Computed values

When a (001) film of VMo (about 12 Å thick ({100} on the underlying cubic axes), with Re for the outermost Mo) is calculated with PBEsol, the electronic density of states near the Fermi level (within about 0.2 eV) is 1.060 states/eV per atom.

We ran SCAN+rVV10 on the (311) surface of Ra2Sn [Fm-3m] (10.2 Å film) and found that its E_vac − EF is 2.43 eV.

When the (110) surface of SrZrPd2 [P4/mmm] (9.6 Å film) is calculated with HISS, the electronic density of states near the Fermi level (within about 0.2 eV) is 0.534 states/eV per atom.

When Ir3Co4 [I4/mmm] is calculated with r2SCAN, the magnetic moment is 1.30 μB per atom.